When CuGeAsTe (No. 160) is calculated with PBEsol, the B0 is 64 GPa. We ran LDA on ordered Ga₀.₅Al₀.₅P₀.₇₅Sb₀.₂₅ (No. 160) and found that its formation energy per atom is -0.4 eV/atom.